Calculated properties

Within rev-vdW-DF2, Pt3In (space group Cmmm) is found to have a density of states N(E) averaged over approximately E_F ± 0.2 eV of 0.553 states/eV per atom and an average band velocity magnitude at E_F of 4.198 10⁵ m/s.
Sn5Ge2Si3 (space group Imm2, No. 44) (-0.8% biaxial strain in the (100) plane) was studied in OFR2, where its density of states N(E) averaged over approximately E_F ± 0.2 eV equals 0.093 states/eV per atom.
HfVP (space group P-62m, No. 189) was studied in MGGAC, where its density of states N(E) averaged over approximately E_F ± 0.2 eV equals 0.298 states/eV per atom, its spin polarization near E_F equals -27.10 % and its largest atomic spin magnetic moment equals 1.380 μB.
Nb3Co4Zn (space group R-3m, No. 166) was studied in r2SCAN, where its density of states N(E) averaged over approximately E_F ± 0.2 eV equals 0.463 states/eV per atom, its spin polarization near E_F equals 88.59 % and its largest atomic spin magnetic moment equals 1.528 μB.
BaPd2As2 (space group P4/mmm, No. 123) was studied in PBEsol+SOC, where its density of states N(E) averaged over approximately E_F ± 0.2 eV equals 0.455 states/eV per atom.
ZrCoSi2 (space group R-3m, No. 166) was studied in HSE06, where its density of states N(E) averaged over approximately E_F ± 0.2 eV equals 0.411 states/eV per atom, its average band velocity magnitude at E_F equals 5.610 10⁵ m/s, its G_VRH equals 100.9 GPa, its isotropic Young's modulus in the Voigt–Reuss–Hill (VRH) scheme equals 255.0 GPa, its elastic constant C11 equals 356.0 GPa and its elastic constant C12 equals 135.2 GPa.
Within LDA, BaCaMg (space group I4mm, No. 107) (+2% biaxial strain in the (110) plane) is found to have a density of states N(E) averaged over approximately E_F ± 0.2 eV of 1.079 states/eV per atom, an average band velocity magnitude at E_F of 3.195 10⁵ m/s, a strain energy E_s of 4.085 meV atom⁻¹ and a half-trace of the in-plane stress tensor (compression negative) of 0.821 GPa.
Within SCAN, CoSi2Al6 (space group P-62m) is found to have a density of states N(E) averaged over approximately E_F ± 0.2 eV of 0.205 states/eV per atom.